Formula	Space group	Case	Functional	Remark	Formation energy [eV]
Zn3Cd2MgS6	Cm, monoclinic	Zn_Cd^0 defect (site 1 of 2), 36-atom supercell, referenced to the pure elements	HSE06	doubtful: it includes the strain energy of another functional's geometry	-0.46